Simulation summary

DFT (r2SCAN) gives Ag1 Al1 Mg2 S4 (space group I4̄2m, no. 121) (600 K) a frequency at which the normalised accumulated lattice thermal conductivity for 100 nm crystallites reaches 50% of 90 cm^-1 and a frequency at which the normalised accumulated lattice thermal conductivity for 100 nm crystallites reaches 90% of 229 cm^-1.